Simulation summary

At the B2GP-PLYP-D3(BJ)//ωB97X-D3(BJ) level, the gas-phase ion-pair process e⁻ + IrF(NH2) → IrF⁺ + NH2⁻ + e⁻ (remark: not checked against measurements; a ground state's spin is unsure; spin-contaminated) shows a thermochemical onset at 0 K of 12.52 eV.
According to r2SCAN-D4//ωB97X-D3(BJ), the gas-phase dissociative electron attachment e⁻ + PGMEA → CH3OCH2CH(CH3)OCO + CH3⁻ (parent molecule: 1-methoxy-2-propyl acetate) (remark: not checked against measurements) has a thermochemical onset at 0 K of 3.82 eV.
According to r2SCAN-D4//ωB97X-D3(BJ), the gas-phase electron-impact dissociative ionization e + Al(O2CH)3 → Al(O2CH)2⁺ + O2CH + 2e (remark: not checked against measurements) has a thermochemical onset at 0 K of 11.89 eV.
According to ωB97M-V//ωB97X-D3(BJ), the gas-phase electron-impact dissociative ionization e + PO2H → P(O)H⁺ + O + 2e (remark: not checked against measurements) has a thermochemical onset at 0 K of 16.02 eV.
According to PBE0-D3(BJ)//ωB97X-D3(BJ), the gas-phase dissociative ionization e⁻ + WOI → WI⁺ + O + 2 e⁻ (remark: not checked against measurements) has a thermochemical onset at 0 K of 14.89 eV.
At the B2GP-PLYP-D3(BJ)//ωB97X-D3(BJ) level, the reaction C2F5Br(g) + e⁻ → C2F5(g) + Br⁻(g) (parent molecule: bromopentafluoroethane) (remark: not checked against measurements) shows a thermochemical onset at 0 K of -0.43 eV.
At the PBE0-D3(BJ)//ωB97X-D3(BJ) level, the gas-phase dissociative electron attachment e⁻ + RuCp(allyl) → Ru(allyl) + Cp⁻ (remark: not checked against measurements) shows a thermochemical onset at 0 K of 2.55 eV.
According to ωB97M-V//ωB97X-D3(BJ), the gas-phase electron-impact dissociative ionization e + InOBr → InBr⁺ + O + 2e (remark: not checked against measurements) has a thermochemical onset at 0 K of 11.33 eV.
According to PBE0-D3(BJ)//ωB97X-D3(BJ), the gas-phase ion-pair process e⁻ + MgCl(OH) → MgCl⁺ + OH⁻ + e⁻ (remark: not checked against measurements) has a thermochemical onset at 0 K of 10.62 eV.
According to B2GP-PLYP-D3(BJ)//ωB97X-D3(BJ), the gas-phase dissociative ionization e⁻ + Hf(OiPr)3 → Hf(OiPr)2 + OiPr⁺ (rearranged) + 2 e⁻ (remark: not checked against measurements) has a thermochemical onset at 0 K of 10.59 eV.
According to CCSD(T)//ωB97X-D3(BJ), the reaction NbO(NH2)(g) + e⁻ → Nb(NH2)⁺(g) + O⁻(g) + e⁻ (remark: not checked against measurements; some of this molecule's thresholds have a large triples correction) has a thermochemical onset at 0 K of 12.69 eV.
According to CCSD(T)//ωB97X-D3(BJ), the gas-phase dissociative ionization e⁻ + InMe2(PH3) → InMe(PH3)⁺ + CH3 + 2 e⁻ (remark: not checked against measurements) has a thermochemical onset at 0 K of 8.04 eV.
At the PBE0-D3(BJ)//ωB97X-D3(BJ) level, the gas-phase ion-pair formation e⁻ + SiOFBr → SiOF⁺ + Br⁻ + e⁻ (remark: not checked against measurements) shows a thermochemical onset at 0 K of 10.61 eV.
According to ωB97M-V//ωB97X-D3(BJ), Cl⁻ formation via the gas-phase ion-pair process ScCl + e → Cl⁻ + Sc⁺ + e (remark: not checked against measurements; a ground state's spin is unsure; spin-contaminated) has a thermochemical onset at 0 K of 7.41 eV.
At the PBE0-D3(BJ)//ωB97X-D3(BJ) level, the gas-phase dissociative ionization e⁻ + 4-CF3C6H4NH2 → C7H6F2N⁺ (SMILES Nc1ccc([C](F)F)cc1) + F + 2 e⁻ (parent molecule: 4-(trifluoromethyl)aniline) shows a thermochemical onset at 0 K of 10.90 eV.
According to r2SCAN-D4//ωB97X-D3(BJ), the gas-phase ion-pair formation e⁻ + Ge(OH)(Me-amd) → Ge(OH)⁺ + Me-amd⁻ + e⁻ (Me-amd: N,N'-dimethylacetamidinato) (remark: not checked against measurements) has a thermochemical onset at 0 K of 8.93 eV.
At the B2GP-PLYP-D3(BJ)//ωB97X-D3(BJ) level, the gas-phase dissociative ionization e⁻ + MoCp2(OH)2 → MoCp(OH)2⁺ + Cp + 2 e⁻ (remark: not checked against measurements; a ground state's spin is unsure) shows a thermochemical onset at 0 K of 8.92 eV.
According to B2GP-PLYP-D3(BJ)//ωB97X-D3(BJ), the gas-phase dissociative ionization e⁻ + pyrazole → C3H3N2⁺ (SMILES C1=C[N]N=C1) + H + 2 e⁻ (remark: this method's mean absolute error is over its lab check's limit) has a thermochemical onset at 0 K of 14.07 eV.
At the ωB97M-V//ωB97X-D3(BJ) level, dissociative electron capture by gaseous PtH2 to give PtH⁻ and atomic hydrogen (remark: not checked against measurements) shows a thermochemical onset at 0 K of 1.77 eV.
According to PBE0-D3(BJ)//ωB97X-D3(BJ), the gas-phase dissociative ionization e⁻ + PF2Cl → PFCl + F⁺ + 2 e⁻ (remark: not checked against measurements) has a thermochemical onset at 0 K of 22.55 eV.
According to r2SCAN-D4//ωB97X-D3(BJ), the gas-phase ion-pair process e⁻ + ZnF(OH) → ZnF⁺ + OH⁻ + e⁻ (remark: not checked against measurements) has a thermochemical onset at 0 K of 12.06 eV.
According to ωB97M-V//ωB97X-D3(BJ), the gas-phase dissociative electron attachment e⁻ + SnMe2(tBu) → SnMe2⁻ + tBu (remark: not checked against measurements) has a thermochemical onset at 0 K of 0.56 eV.
At the r2SCAN-D4//ωB97X-D3(BJ) level, the gas-phase dissociative ionization e⁻ + Ni(CO)2(NMe3) → Ni(CO)2⁺ + NMe3 + 2 e⁻ (remark: not checked against measurements; the double hybrid and the other functionals disagree) shows a thermochemical onset at 0 K of 9.55 eV.
At the PBE0-D3(BJ)//ωB97X-D3(BJ) level, dissociative ionization of gaseous CoO by electron impact to give Co + O⁺ + 2 e⁻ (remark: not checked against measurements; the double hybrid and the other functionals disagree) shows a thermochemical onset at 0 K of 17.73 eV.
According to PBE0-D3(BJ)//ωB97X-D3(BJ), the reaction NbF2Cl3(g) + e⁻ → NbF2Cl2(g) + Cl⁻(g) (remark: not checked against measurements) has a thermochemical onset at 0 K of -0.31 eV.
At the ωB97M-V//ωB97X-D3(BJ) level, the gas-phase electron-impact dissociative ionization e + IrFCl → IrCl⁺ + F + 2e (remark: not checked against measurements) shows a thermochemical onset at 0 K of 13.65 eV.
According to PBE0-D3(BJ)//ωB97X-D3(BJ), the gas-phase ion-pair formation e⁻ + Hf(NMe2)3(OiPr) → Hf(NMe2)3⁺ + OiPr⁻ + e⁻ (remark: not checked against measurements) has a thermochemical onset at 0 K of 8.78 eV.
At the B2GP-PLYP-D3(BJ)//ωB97X-D3(BJ) level, the gas-phase dissociative electron attachment e⁻ + SnH3(OMe) → SnH3 + OCH3⁻ (remark: not checked against measurements) shows a thermochemical onset at 0 K of 1.81 eV.
At the ωB97M-V//ωB97X-D3(BJ) level, the gas-phase dissociative ionization e⁻ + HfCpCl2 → HfCpCl⁺ + Cl + 2 e⁻ (remark: not checked against measurements) shows a thermochemical onset at 0 K of 11.74 eV.
According to PBE0-D3(BJ)//ωB97X-D3(BJ), the gas-phase dissociative electron attachment e⁻ + TiF4(PMe3) → TiF3(PMe3) + F⁻ (remark: not checked against measurements) has a thermochemical onset at 0 K of 1.98 eV.
At the B2GP-PLYP-D3(BJ)//ωB97X-D3(BJ) level, the gas-phase ion-pair formation e⁻ + GeMe2F2 → GeMe2F⁺ + F⁻ + e⁻ (remark: not checked against measurements) shows a thermochemical onset at 0 K of 9.37 eV.
At the PBE0-D3(BJ)//ωB97X-D3(BJ) level, the gas-phase dissociative ionization e⁻ + SnMe3(SiCl3) → SnMe3 + SiCl3⁺ + 2 e⁻ (remark: not checked against measurements) shows a thermochemical onset at 0 K of 10.91 eV.